Simulation summary

| Compound | Symmetry | Method | ΔEf [eV/atom] | experiment |
|---|---|---|---|---|
| tetragonal Ba2O6SnTi | P4/mmm | PBE | -2.6 | - |
| tetragonal BeP2Zn2 | P4_2/nmc | r²SCAN+rVV10 | -0.2 | - |
| tetragonal KMnSb2 | P4/nmm | r2SCAN | -0.4 | - |
| C15 Co2Lu | - | r2SCAN | -0.2 | - |
| cubic PdSi2 | Fm-3m | r2SCAN | -0.1 | - |
| monoclinic VCl2·2H2O | C2/m | HSE06+D3 | -1.4 | - |
| tetragonal La2Se3Sn | P-4m2 | HSE06 | -1.8 | - |
| tetragonal BaF9LiMgPb2 | I4mm | HSE06 | -3.1 | - |
| orthorhombic EuS4SiZn | Ama2 | PBE | -1.2 | - |
| hexagonal IrPd2Tl3Y3 | P-6 | r2SCAN | -0.7 | - |
| alpha-manganous sulfate | - | r2SCAN | -1.7 | formation enthalpy -1065.2 kJ/mol (orthorhombic) |
| rhombohedral mercury titanate | R3c | LDA | -2.2 | - |
| rhombohedral Hf2O6SrZn | R3 | r2SCAN | -3.2 | - |
| rhombohedral BaGeMg4Sb2 | R-3m | HSEsol | -0.7 | - |
| monoclinic Au3FrS2 | C2 | HSEsol | -0.5 | - |
| tetragonal rubidium perrhenate (RbReO4) | I-42m | r2SCAN | -2.0 | RbReO4 (I41/a): formation enthalpy -256.9 kcal/mol (298 K) |